pristine Ta(110) surface, reaction AlMe2(OiPr) → AlMe(OiPr)* + Me* (dissociative adsorption), surface supercell of 1.23 nm² / r2SCAN+rVV10 (remark: not checked against measurements) / adsorption energy before reaction (negative if bound): -2.99 eV / reaction energy with the separated reactants as the zero of energy, to the product: -3.69 eV / energy of reaction from isolated reactants to product, at the best site identified: -3.84 eV